Task: estimate the MACE-MPA-0 (machine-learned potential) result for AlGaSb2 (space group Cm).
Answer: bulk modulus B0 51 GPa

Q: What does GFN1-xTB (tight binding) give for B3As2N (space group No. 36)?
A: The atomic volume is 10 Å3/atom.

Q: What does revPBE give for SnSiS2Se2 (space group No. 1) (remark: doubtful)?
A: The orientationally averaged effective hole mass (harmonic average) is 0.703 m0.

Q: What does r²SCAN+rVV10 give for the Heusler MnCo2Si(110) surface (space group No. 225) (t_film = 5.9 Å)?
A: The calculated band gap Eg is 0.0 eV.
In the lab, bulk MnCo2Si (full-Heusler, Fm-3m) shows a band gap of 0 eV (metallic, no gap).

Q: What does PET-OMat-S (machine-learned potential) give for GaInAsSb (space group No. 156)?
A: The formation energy is -0.2 eV/atom.

Task: estimate the PBEsol result for a N substitutional on Ge (NGe) in GeSi7 (space group No. 6) (1 of 4 replaced).
Answer: calculated electronic gap between occupied and empty levels 0.000 eV

Q: What does PBE give for tin(IV) sulfide (SnS2) (space group No. 205)?
A: The atomic volume is 22 Å3/atom.

Task: estimate the r²SCAN result for a Sb substitutional on Sn (SbSn) in cubic tin monophosphide (1 of 16 replaced) (remark: doubtful).
Answer: energy of substitution 0.3 eV